When an antimony dopant on a selenium site in Ga₄TeSeS₂ (P3m1) (1-in-4 replacement) is calculated with optB88-vdW, the calculated gap between filled and empty levels is 0.000 eV.
When a chlorine dopant on a selenium site in ordered GaTe₀.₅Se₀.₅ (R3m) ((0001) biaxial strain ε∥ = -1% (ordered-cell indexing), 25% Cl) is calculated with LDA (VWN), the calculated gap between filled and empty levels is 0.000 eV.
We ran rev-vdW-DF2 on YSc2N3 (P2/m) and found that its calculated gap between filled and empty levels is 0.000 eV.
We ran PBE on a cadmium dopant on an indium site in CuAu-ordered In₀.₅Ga₀.₅Sb (P4̄m2) (25% Cd substitution) and found that its calculated gap between filled and empty levels is 0.000 eV.
We ran LDA on O substituting for N (next to 3 Sc and 3 Y) in Y3Sc4N7 (C2/m) (7.14% O) and found that its calculated gap between filled and empty levels is 0.000 eV.
When a neutral vacant silicon site (site 2 of 9) in ordered Ge₀.₂₅Si₀.₇₅ (P3m1) (supercell size: 48 atoms) is calculated with PBEsol, the calculated gap between filled and empty levels is 0.000 eV.
When an oxygen dopant on a nitrogen site in hexagonal InN (25% O substitution) is calculated with WC, the calculated gap between filled and empty levels is 0.000 eV.
When a neutral vacant indium site (site 2 of 2) in epsilon-InSe (supercell size: 32 atoms) is calculated with PBE+D3(BJ) (remark: doubtful: the moment doesn't fit the electron count, so bands are partly filled on this k-mesh), the calculated gap between filled and empty levels is 0.000 eV.